Relaxed structures from a DFT study of interstitial O in a stack of monoclinic HfO2(010) between TiN(001) electrodes with 7.5 more O per nm²

They can include metastable forms and reference structures, such as a clean host or a free molecule. Learned potentials proposed many of the starting structures, and made any amorphous part.

A periodic cell (Hf56N60O129Ti60), relaxed in r2SCAN:
305
Lattice="10.59 0 0 3.6134 10.0883 0 0.1705 -0.6816 30.7804" pbc="T T T"
Ti 1.599 4.243 0.001
Ti 3.905 5.967 0.026
Ti 12.779 8.481 0.034
Ti 3.32 1.734 0.154
N 10.121 4.841 0.215
N 5.976 5.487 0.238
N 8.3 7.238 0.158
N 9.613 0.365 0.337
N 1.244 2.173 0.32
N 7.599 3.088 0.332
N 3.61 3.858 0.296
N 12.463 6.372 0.268
N 4.289 7.977 0.338
N 10.734 8.885 0.257
N 6.6 9.706 0.348
N 5.327 1.442 0.355
Ti 10.052 4.719 2.123
Ti 8.346 7.223 2.098
Ti 7.72 3.013 2.227
Ti 9.48 0.487 2.287
N 7.419 0.91 2.256
Ti 5.373 1.335 2.33
Ti 1.2 2.174 2.3
N 12.12 4.277 2.28
N 8.046 5.139 2.289
Ti 6.005 5.532 2.273
N 3.929 5.947 2.308
Ti 12.437 6.38 2.309
N 12.771 8.464 2.322
Ti 10.688 8.9 2.25
Ti 6.625 9.684 2.312
N 0.955 0.049 2.368
N 3.291 1.746 2.35
N 9.768 2.608 2.39
N 5.664 3.447 2.386
Ti 3.64 3.863 2.363
N 10.378 6.8 2.382
N 6.323 7.612 2.386
Ti 4.269 8.034 2.36
N 8.665 9.299 2.361
Ti 12.101 4.292 4.436
N 10.084 4.698 4.447
Ti 0.931 0.066 4.479
N 9.468 0.488 4.462
Ti 7.417 0.906 4.47
N 5.362 1.325 4.482
Ti 3.306 1.746 4.456
N 1.236 2.174 4.457
Ti 9.759 2.62 4.459
N 7.728 3.018 4.483
Ti 5.695 3.434 4.485
N 3.604 3.854 4.463
Ti 8.066 5.109 4.482
N 6.002 5.528 4.469
Ti 3.925 5.951 4.464
N 12.44 6.375 4.468
Ti 10.379 6.792 4.456
N 8.359 7.202 4.481
Ti 6.342 7.612 4.496
N 4.249 8.048 4.477
Ti 12.748 8.464 4.452
N 10.715 8.882 4.457
Ti 8.686 9.28 4.482
N 6.617 9.725 4.484
N 12.119 4.288 6.546
N 8.066 5.097 6.549
N 12.781 8.457 6.549
N 8.676 9.293 6.548
N 0.949 0.065 6.592
Ti 9.466 0.473 6.62
N 3.282 1.766 6.563
Ti 1.229 2.211 6.636
N 9.779 2.6 6.571
N 5.672 3.439 6.61
Ti 3.578 3.868 6.576
Ti 6.001 5.524 6.636
N 3.922 5.958 6.621
N 10.397 6.761 6.645
N 6.324 7.624 6.645
Ti 4.214 8.042 6.582
Ti 6.646 9.729 6.644
N 7.412 0.9 6.686
Ti 5.346 1.325 6.658
Ti 7.758 2.999 6.692
Ti 12.439 6.372 6.664
Ti 10.723 8.889 6.723
Ti 8.39 7.179 6.832
Ti 10.103 4.673 6.858
N 9.508 0.377 8.608
N 5.19 1.468 8.597
N 1.256 2.182 8.599
N 3.559 3.932 8.596
N 4.248 8.041 8.644
N 10.862 8.813 8.608
N 6.609 9.728 8.62
N 7.704 3.004 8.678
N 5.958 5.535 8.653
N 12.47 6.418 8.699
N 8.317 7.037 8.715
Ti 0.93 0.084 8.836
N 10.168 4.645 8.779
Ti 5.671 3.418 8.897
Ti 3.949 5.936 8.928
Ti 7.529 0.85 9.039
Ti 6.249 7.675 8.967
Ti 3.167 1.982 9.19
Ti 10.414 6.893 9.309
Ti 12.83 8.389 9.31
Ti 12.156 4.213 9.504
Ti 9.721 2.617 9.562
Ti 8.017 5.111 9.644
Ti 4.725 -0.213 9.748
O 6.456 0.368 10.469
O 1.118 0.362 10.558
O 8.655 1.327 10.633
O 2.748 3.051 10.679
O 5.618 3.322 10.66
O 3.762 0.859 10.814
O 10.922 3.092 10.845
O 3.971 5.854 10.814
O 9.39 6.165 10.832
O 11.38 7.832 10.79
O 6.081 7.969 10.786
O 8.644 3.753 10.969
O 12.009 5.3 10.996
O 6.94 5.551 11.047
O 13.698 8.422 11.031
O 8.628 8.58 11.046
Hf 5.161 4.735 12.047
Hf 10.293 4.726 12.031
Hf 4.856 9.1 12.057
Hf 10.321 9.183 12.06
Hf 12.949 6.841 12.194
Hf 7.614 7.123 12.217
Hf 2.912 1.954 12.418
Hf 8.254 2.165 12.436
O 6.754 0.887 13.022
O 1.423 0.769 13.096
O 11.376 5.992 13.204
O 5.984 6.143 13.16
O 4.362 3.251 13.261
O 6.487 8.534 13.316
O 9.649 3.324 13.428
O 8.715 5.801 13.404
O 11.732 8.402 13.38
O 1.72 3.256 13.49
O 6.973 3.415 13.462
O 3.454 5.609 13.454
O 3.756 8.139 13.504
O 9.077 8.336 13.451
O 9.335 0.844 13.636
O 4.066 0.851 13.709
Hf 5.657 1.991 14.423
Hf 10.93 1.98 14.488
Hf 10.281 7.034 14.529
Hf 5 6.822 14.765
Hf 2.897 4.194 14.947
Hf 7.589 9.299 14.932
Hf 12.924 9.276 14.913
Hf 8.304 4.382 14.991
O 10.209 5.206 15.319
O 0.375 0.238 15.592
O 5.687 0.254 15.58
O 6.767 5.62 15.631
O 4.235 2.831 15.923
O 4.379 5.3 15.869
O 11.472 7.931 15.947
O 9.548 2.773 15.974
O 1.56 2.857 16.023
O 6.899 2.89 15.987
O 8.816 7.829 15.993
O 6.155 8.016 15.953
O 3.502 7.877 16.087
O 12.532 5.347 16.306
O 3.017 0.31 16.359
O 8.325 0.266 16.355
Hf 5.658 4.198 17.019
O 8.582 4.968 17.013
Hf 10.78 4.317 17.055
Hf 4.933 9.284 17.094
Hf 10.22 9.292 17.065
Hf 7.614 6.735 17.378
Hf 2.969 1.998 17.493
Hf 8.306 2.004 17.489
Hf 12.78 6.992 17.506
O 5.836 5.898 18.13
O 1.307 0.915 18.195
O 6.591 0.919 18.154
O 10.986 6.005 18.187
O 4.411 3.344 18.484
O 8.957 8.407 18.52
O 9.72 3.301 18.606
O 1.758 3.388 18.64
O 3.653 8.392 18.579
O 6.281 8.37 18.59
O 11.598 8.406 18.607
O 7.04 3.349 18.653
O 3.153 5.932 18.931
O 3.931 0.913 18.974
O 9.238 0.891 18.967
O 8.294 6.102 19.228
Hf 5.66 1.956 19.639
Hf 4.907 6.999 19.602
Hf 10.963 1.97 19.653
Hf 10.122 7.044 19.687
Hf 7.562 9.229 20.008
Hf 3.078 4.221 20.061
Hf 8.359 4.244 20.073
Hf 12.87 9.269 20.072
O 5.69 0.233 20.74
O 4.845 5.277 20.749
O 0.375 0.235 20.775
O 10.122 5.285 20.775
O 1.659 2.822 21.147
O 6.148 7.843 21.115
O 11.437 7.876 21.141
O 4.297 2.835 21.169
O 6.942 2.824 21.15
O 9.597 2.839 21.205
O 3.514 7.867 21.219
O 8.794 7.92 21.244
O 3.033 0.206 21.543
O 12.764 5.285 21.537
O 8.322 0.233 21.573
O 7.479 5.244 21.629
Hf 5.742 4.227 22.219
Hf 11.037 4.218 22.209
Hf 4.929 9.25 22.217
Hf 10.209 9.287 22.237
Hf 3.044 1.923 22.631
Hf 8.333 1.954 22.654
Hf 7.528 7.017 22.661
Hf 12.825 7.01 22.657
O 1.327 0.87 23.371
O 6.606 0.889 23.399
O 11.169 5.882 23.445
O 5.855 5.896 23.473
O 4.476 3.345 23.686
O 9.771 3.36 23.691
O 6.322 8.396 23.733
O 1.817 3.309 23.767
O 7.097 3.316 23.791
O 3.67 8.405 23.777
O 8.97 8.411 23.761
O 11.613 8.386 23.764
O 3.245 5.934 24.068
O 8.559 5.942 24.055
O 3.97 0.917 24.156
O 9.249 0.903 24.151
Hf 10.969 1.95 24.805
Hf 5.67 1.966 24.846
Hf 4.905 7.039 24.827
Hf 10.212 7.012 24.804
Hf 3.05 4.219 25.134
Hf 8.331 4.256 25.146
Hf 7.545 9.285 25.28
Hf 12.853 9.267 25.294
O 10.832 0.331 26.048
O 5.556 0.319 26.119
O 9.536 2.956 26.237
O 6.144 7.993 26.21
O 1.617 2.785 26.341
O 4.297 3.027 26.286
O 9.823 5.497 26.284
O 4.489 5.564 26.309
O 8.828 7.937 26.31
O 11.499 7.88 26.257
O 6.884 2.87 26.351
O 12.462 5.24 26.395
O 7.197 5.334 26.407
O 3.542 7.971 26.451
O 8.147 0.286 26.694
O 2.884 0.369 26.669
Hf 10.255 9.119 27.32
Hf 4.989 9.275 27.329
Hf 10.98 4.153 27.492
Hf 5.703 4.397 27.559
Hf 8.307 2.072 27.661
Hf 2.819 6.449 27.697
Hf 8.301 6.494 27.72
Hf 3.171 2.102 27.766
O 10.026 2.631 28.623
O 11.671 5.684 28.65
O 4.936 2.803 28.71
O 6.594 5.919 28.707
O 9.956 7.48 28.749
O 0.641 0.305 28.938
O 1.937 3.279 28.913
O 7.258 3.404 28.926
O 9.239 5.045 28.865
O 4.039 5.348 28.903
O 7.682 8.122 28.904
O 13.018 7.905 29.044
O 5.265 8.189 29.045
O 6.33 -0.175 29.125
O 3.327 0.753 29.199
O 8.539 0.789 29.238
Ti 10.252 1.393 30.013
Ti 10.59 6.128 30.111
Ti 6.44 7.047 30.231
Ti 8.889 8.593 30.208
Ti 5.789 2.834 30.44
Ti 8.215 4.337 30.424
Ti 4.841 9.275 30.546
Ti 7.488 0.289 30.689

A periodic cell (Hf56N60O129Ti60), relaxed in HSE06:
305
Lattice="10.59 0 0 3.6134 10.0883 0 0.1705 -0.6816 30.7804" pbc="T T T"
Ti 1.63 4.277 0.015
Ti 3.911 5.941 0.049
Ti 12.765 8.486 0.065
Ti 3.346 1.79 0.179
N 10.103 4.913 0.245
N 5.99 5.54 0.248
N 8.278 7.254 0.177
N 1.216 2.198 0.347
N 3.6 3.863 0.316
N 12.458 6.377 0.3
N 10.729 8.893 0.28
N 9.671 0.327 0.362
N 5.309 1.435 0.373
N 7.572 3.115 0.359
N 4.298 7.985 0.365
N 6.589 9.691 0.367
Ti 10.046 4.744 2.112
Ti 8.332 7.246 2.127
N 7.412 0.921 2.242
Ti 7.708 3.025 2.221
Ti 10.671 8.9 2.246
Ti 9.441 0.461 2.31
Ti 1.178 2.151 2.262
N 12.108 4.28 2.292
N 8.039 5.145 2.311
Ti 6.003 5.534 2.3
N 3.927 5.944 2.311
Ti 12.434 6.428 2.32
N 12.754 8.47 2.322
Ti 6.627 9.679 2.277
N 0.959 0.065 2.401
Ti 5.379 1.345 2.39
N 3.266 1.759 2.363
N 9.761 2.619 2.41
N 5.654 3.473 2.386
Ti 3.631 3.901 2.401
N 10.371 6.812 2.406
N 6.324 7.622 2.411
Ti 4.27 8.023 2.392
N 8.65 9.297 2.38
N 1.222 2.187 4.446
Ti 9.738 2.636 4.444
Ti 12.076 4.332 4.428
N 10.073 4.706 4.447
Ti 0.932 0.025 4.477
N 9.47 0.491 4.454
Ti 7.382 0.917 4.459
N 5.34 1.331 4.49
Ti 3.308 1.713 4.454
N 7.721 3.021 4.478
Ti 5.69 3.396 4.473
N 3.595 3.857 4.458
Ti 8.079 5.108 4.477
N 5.992 5.54 4.47
Ti 3.915 5.998 4.464
N 12.426 6.373 4.468
Ti 10.363 6.784 4.457
N 8.35 7.199 4.475
Ti 6.321 7.644 4.5
N 4.242 8.059 4.478
Ti 12.758 8.452 4.453
N 10.701 8.892 4.453
Ti 8.671 9.327 4.486
N 6.609 9.726 4.485
N 3.253 1.774 6.532
N 9.77 2.604 6.534
N 12.102 4.28 6.512
N 8.053 5.091 6.52
Ti 4.205 8.027 6.543
N 8.658 9.283 6.534
N 0.946 0.074 6.571
Ti 9.427 0.463 6.576
Ti 5.351 1.348 6.607
N 5.665 3.455 6.598
Ti 3.556 3.889 6.553
Ti 5.99 5.492 6.625
N 3.91 5.959 6.616
N 10.384 6.762 6.624
N 6.319 7.63 6.634
N 12.759 8.459 6.554
N 7.406 0.898 6.685
Ti 1.217 2.21 6.655
Ti 7.75 3.002 6.713
Ti 12.424 6.394 6.656
Ti 10.711 8.886 6.712
Ti 6.651 9.741 6.695
Ti 10.098 4.666 6.843
Ti 8.375 7.179 6.832
N 9.502 0.398 8.575
N 5.138 1.5 8.569
N 1.249 2.194 8.568
N 7.687 2.999 8.646
N 3.54 3.923 8.56
N 5.946 5.538 8.612
N 4.234 8.05 8.626
N 10.839 8.814 8.579
N 6.608 9.732 8.597
N 10.171 4.622 8.749
N 12.434 6.384 8.675
N 8.324 6.988 8.678
Ti 0.89 0.034 8.813
Ti 5.65 3.415 8.868
Ti 3.935 5.99 8.898
Ti 7.559 0.813 8.999
Ti 6.2 7.638 8.962
Ti 3.132 2.017 9.159
Ti 10.447 6.93 9.273
Ti 12.836 8.406 9.283
Ti 12.136 4.261 9.488
Ti 9.707 2.634 9.567
Ti 8.023 5.151 9.635
Ti 4.712 -0.168 9.732
O 6.457 0.369 10.421
O 1.106 0.355 10.51
O 8.654 1.347 10.604
O 2.714 3.056 10.642
O 5.6 3.362 10.616
O 3.75 0.886 10.777
O 10.903 3.11 10.814
O 3.942 5.872 10.781
O 9.386 6.174 10.783
O 11.364 7.839 10.775
O 6.069 7.979 10.779
O 8.637 3.767 10.943
O 11.989 5.305 10.974
O 6.936 5.576 11.006
O 13.685 8.433 11.022
O 8.611 8.604 11.005
Hf 10.267 4.749 12.011
Hf 5.133 4.766 12.006
Hf 4.836 9.111 12.027
Hf 10.307 9.191 12.024
Hf 12.936 6.86 12.175
Hf 7.6 7.148 12.196
Hf 2.916 1.971 12.398
Hf 8.264 2.163 12.421
O 6.752 0.895 12.989
O 1.42 0.783 13.056
O 5.989 6.133 13.139
O 4.38 3.259 13.223
O 11.368 6.002 13.182
O 6.465 8.529 13.315
O 9.663 3.328 13.403
O 3.454 5.614 13.423
O 8.718 5.807 13.373
O 9.062 8.338 13.417
O 11.714 8.413 13.368
O 1.741 3.247 13.494
O 7.003 3.394 13.476
O 3.745 8.141 13.488
O 9.337 0.852 13.628
O 4.062 0.862 13.694
Hf 5.661 1.994 14.407
Hf 10.933 1.982 14.478
Hf 10.272 7.045 14.507
Hf 5.008 6.837 14.738
Hf 2.899 4.209 14.937
Hf 7.584 9.31 14.919
Hf 12.921 9.28 14.901
Hf 8.305 4.386 14.979
O 10.205 5.219 15.303
O 0.373 0.241 15.579
O 5.684 0.257 15.563
O 6.773 5.627 15.628
O 4.385 5.314 15.844
O 4.231 2.847 15.908
O 11.468 7.936 15.935
O 6.153 8.024 15.944
O 9.543 2.784 15.958
O 1.557 2.871 16.02
O 6.893 2.901 15.988
O 8.812 7.843 15.977
O 3.5 7.889 16.079
O 8.32 0.269 16.347
O 12.529 5.352 16.299
O 3.01 0.314 16.35
Hf 5.651 4.208 17.009
Hf 10.771 4.329 17.042
O 8.59 4.972 17.002
Hf 4.933 9.286 17.089
Hf 10.221 9.296 17.057
Hf 7.615 6.737 17.37
Hf 2.964 2.001 17.486
Hf 8.303 2.008 17.481
Hf 12.779 6.993 17.5
O 6.596 0.919 18.149
O 5.843 5.898 18.126
O 1.31 0.914 18.191
O 10.996 6.005 18.188
O 4.413 3.339 18.477
O 8.959 8.399 18.513
O 9.722 3.297 18.598
O 1.764 3.375 18.648
O 3.653 8.385 18.577
O 6.279 8.365 18.588
O 11.599 8.402 18.602
O 7.042 3.342 18.653
O 3.158 5.932 18.928
O 3.936 0.913 18.968
O 9.242 0.894 18.965
O 8.302 6.097 19.221
Hf 5.658 1.952 19.636
Hf 4.906 6.994 19.601
Hf 10.961 1.967 19.652
Hf 10.12 7.038 19.686
Hf 7.563 9.231 20.005
Hf 3.078 4.223 20.062
Hf 8.361 4.243 20.073
Hf 12.872 9.271 20.069
O 5.684 0.229 20.738
O 0.371 0.232 20.776
O 4.839 5.273 20.751
O 10.116 5.281 20.78
O 6.145 7.846 21.114
O 11.435 7.878 21.141
O 1.656 2.823 21.157
O 4.294 2.837 21.171
O 6.94 2.823 21.154
O 9.593 2.842 21.211
O 3.509 7.872 21.226
O 8.79 7.921 21.245
O 3.026 0.204 21.545
O 12.756 5.28 21.542
O 8.318 0.227 21.577
O 7.469 5.24 21.627
Hf 5.74 4.222 22.224
Hf 11.034 4.214 22.218
Hf 4.928 9.246 22.222
Hf 10.207 9.283 22.239
Hf 3.037 1.918 22.636
Hf 8.328 1.945 22.66
Hf 7.522 7.007 22.663
Hf 12.818 7.003 22.662
O 1.325 0.866 23.376
O 6.604 0.886 23.398
O 5.85 5.891 23.474
O 11.166 5.876 23.452
O 4.472 3.333 23.694
O 9.77 3.341 23.706
O 6.317 8.383 23.735
O 1.813 3.296 23.784
O 7.096 3.306 23.802
O 3.664 8.39 23.789
O 8.965 8.396 23.765
O 11.608 8.374 23.768
O 3.236 5.925 24.083
O 8.553 5.929 24.066
O 3.966 0.911 24.168
O 9.242 0.896 24.174
Hf 10.968 1.933 24.821
Hf 4.895 7.023 24.834
Hf 10.203 7.004 24.812
Hf 5.668 1.956 24.854
Hf 3.05 4.211 25.152
Hf 8.337 4.241 25.162
Hf 7.546 9.277 25.282
Hf 12.851 9.257 25.308
O 5.567 0.298 26.112
O 10.846 0.303 26.053
O 6.136 7.987 26.204
O 9.541 2.946 26.272
O 4.3 3.015 26.299
O 4.488 5.547 26.322
O 9.822 5.483 26.3
O 8.824 7.926 26.322
O 11.485 7.882 26.254
O 1.618 2.767 26.36
O 6.891 2.848 26.363
O 12.469 5.214 26.438
O 7.203 5.31 26.428
O 3.535 7.951 26.479
O 2.9 0.346 26.707
O 8.16 0.267 26.743
Hf 10.252 9.11 27.336
Hf 4.998 9.247 27.341
Hf 10.982 4.126 27.52
Hf 5.706 4.37 27.571
Hf 8.305 2.06 27.701
Hf 2.823 6.428 27.734
Hf 8.313 6.474 27.729
Hf 3.172 2.092 27.792
O 10.027 2.604 28.667
O 4.926 2.798 28.727
O 11.655 5.668 28.684
O 6.603 5.909 28.719
O 9.945 7.465 28.767
O 1.935 3.276 28.931
O 7.252 3.404 28.933
O 9.23 5.035 28.901
O 4.05 5.342 28.932
O 7.682 8.101 28.922
O 0.643 0.263 28.962
O 6.308 -0.198 29.144
O 13.013 7.873 29.086
O 5.284 8.166 29.07
O 3.299 0.766 29.25
O 8.512 0.804 29.31
Ti 10.268 1.327 30.008
Ti 10.569 6.088 30.12
Ti 6.45 6.976 30.245
Ti 8.882 8.567 30.189
Ti 8.154 4.325 30.449
Ti 5.755 2.841 30.472
Ti 4.866 9.209 30.564
Ti 7.406 0.332 30.737
